compound & symmetry & case & functional & remark & result \\
\hline
amorphous Al2O3 with 7.2 OH per nm² & - & Mo(CO)6 adsorbed on a full inhibitor layer of ethanol (bound by EtOH + OH* → C2H5O* + H2O; 5.4 per nm²), less one molecule per cell,, 1.11 nm² cell, gas at 10 Pa & transition-state theory on optB88-vdW//r2SCAN+rVV10 & not checked against measurements; one patch of a glass that a learned potential made; the slab has a lower form; with estimated vibrations & base-10 logarithm of the equilibrium fractional coverage of the intact adsorbate at 250 °C, without reactions -5.1 \\
amorphous InGaZnO4 film surface with an areal OH density of 6.9/nm² & - & reaction HfCl4 → HfCl3* + Cl*, 1.16 nm² slab cell, gas phase at 10 Pa & transition-state theory on r2SCAN+rVV10 & this method missed its lab check on sticking probabilities; a lower path may exist; an unconfirmed saddle; includes a rearrangement of the surface; one patch of a glass that a learned potential made; other bonds change too; the adsorbed molecule has a nearly broken bond; the product can fall back, so it assumes a further step that takes 1 s; the slab has a lower form; with estimated vibrations & log10 of the net rate per site in s⁻¹ at 150 °C, for this reaction in the absence of competing ones -4.3; log10 of the net rate per site in s⁻¹ at 250 °C, for this reaction in the absence of competing ones -1.1; log10 of the net rate per site in s⁻¹ at 350 °C, for this reaction in the absence of competing ones 0.1; log10 of the net rate per site in s⁻¹ at 450 °C, for this reaction in the absence of competing ones 0.2 \\
amorphous SiO2 surface model (OH coverage = 4.1 nm⁻²) & - & band of the torsion of CH3 bonded to N (mixed with the rock of CH3 bonded to N; one mode per cell) at the reacting site before the step O-H* + O-Hf(C5H5)(NMe2)2* → (O)2Hf(C5H5)(NMe2)* + HNMe2 (earlier: HfCp(NMe2)3 binds at O-H and loses NMe2 as HNMe2), 1.5 nm² surface cell & r2SCAN+rVV10 & not checked against measurements; one small patch, and a learned potential made the glass & per-cell infrared absorption intensity for light polarized normal to the surface 1.4 km/mol \\
heavily tin-doped β-Ga2O3 (C2/m) with dopants occupying 8.33% of the gallium sites (3.2×10²¹ atoms/cm³) & - & ordered neutral dopants, site CN = 6 (O neighbors), undoped-host lattice (r2SCAN), site sym. m, w/o SOC & TASK on r2SCAN geometries & the same calculation in HSE06 missed its lab check & Burstein–Moss shift of the undoped host at the same electron concentration in the rigid-band approximation 1.821 eV; optical effective mass for the same electron doping modeled by a rigid Fermi-level shift in the undoped host 0.597 m_0; ħω_p (unscreened, undoped host in the RBA, equal electron density) 2.71 eV \\
scission of surface-bound CCN into surface-bound CN and a carbon adatom on the Al/Co termination of CoAl(110) & - & - & r2SCAN+rVV10//rev-vdW-DF2 & the same calculation in rev-vdW-DF2 missed its lab check; the slab's lower magnetic state isn't used & forward activation barrier from the adsorbed reactant 1.13 eV \\
[TeCl4(H2O)2] species in an aqueous medium & - & singlet octahedral complex & B3LYP-D4/C-PCM with no outer waters & - & highest normal-mode frequency (harmonic) 3806 cm^-1 \\
loss of NO from CF3NO to give CF3 in the gas phase & - & parent molecule: trifluoronitrosomethane & CCSD(T)//ωB97X-D3(BJ) & not checked against measurements & bond strength (BDE, 0 K) 1.72 eV \\
monoclinic HfO2 & - & C_O–Sr_Hf complex, charge state -1, 3-fold coordinated O site, C1 symmetry & HSE06 at r2SCAN's lattice & - & d(C–O) at the defect 1.460 Å \\
gas-phase reaction WO2I2 → WOI2 + O & - & - & r2SCAN-D4//PBE0-D3(BJ) & not checked against measurements & reaction enthalpy for bond cleavage at 298 K 694.5 kJ mol⁻¹ \\
gas-phase reaction TeH(NiPr2) → TeH + NiPr2 & - & - & r2SCAN-D4//PBE0-D3(BJ) & not checked against measurements; spin-orbit coupling is treated only roughly & reaction enthalpy for bond cleavage at 298 K 136.2 kJ mol⁻¹ \\
polar orthorhombic (Pca21) ZrO2 with Ge on 3.12% of the cation sites and uncompensated vacancies on 1.56% of the O sites & - & stress-free, one quasi-random Zr31GeO63 cell, single domain, axis 1 the long one and 3 along the polarization as counted from fluorite & r²SCAN & not checked against measurements & d33 piezoelectric coefficient -2.2 pm/V; d31 piezoelectric coefficient -3.8 pm/V; d32 piezoelectric coefficient -3.3 pm/V; d15 piezoelectric coefficient -5.0 pm/V; d24 piezoelectric coefficient 8.8 pm/V; d33,f with in-plane substrate clamping, along c -4.22 pm/V \\
β-Si3N4 & No. 176 & vanadium-on-Si substitution & DD-RSH-CAM & this method missed its lab check on levels & full width at half maximum of the emission band at room temperature for electron capture at charge 0 0.76 eV \\
(Zn, F) co-doped rutile TiO2 with 1 Zn replacing Ti and 2 F replacing O in 8 formula units & - & most stable configuration found, fully relaxed, C2/m symmetry, ideal rutile axes, a ≤ b & PBEsol & the same calculation in PBEsol on the r2SCAN+rVV10 structure missed its lab check & optical dielectric constant ε_opt (E ∥ a) 6.15; b-axis optical permittivity 6.15; optical permittivity ε_∞ along c 7.36 \\
the second transition state in the aqueous cleavage of the Si-O bond of Si(OSi(OH)3)2F-OSi(OH)3 (a cluster model of SiO2) by acid hydrolysis with H3O⁺ & - & 3 further explicit waters, etchant at 1 mol/L, associative path; at this point: H transfer & ωB97M-V/SMD//B3LYP-D4 & - & Si-O Wiberg bond order (bond to the leaving group) 0.45; partial charge on the central Si from IAO population analysis 1.96 e; q_IAO(leaving O) -0.90 e \\
second intermediate in the aqueous cleavage of the Si-N bond of Si(NHSiH3)2(NH2)-NH2 (a cluster model of silicon nitride) by acid hydrolysis with H3O⁺ & - & 3 further explicit waters, etchant at 1 mol/L, associative path; at this point: adduct & B3LYP-D4/C-PCM & - & Si–N_LG distance (LG: leaving group) 1.756 Å; silicon–oxygen distance in the new bond 1.808 Å; bond angle between the newly attached and departing groups 90 deg \\
amorphous oxide with a metal composition of In:Ga:Zn = 3:1:2 & - & O atom (bonded to 1 In, 1 Ga and 1 Zn at 1.89 to 2.10 Å) (the higher in coupling of 2 such), pristine structure from quench run 5 & r2SCAN with semicore states & such values missed their lab check; a learned potential made the glass & NQCC C_Q for ¹⁷O 4.76 MHz \\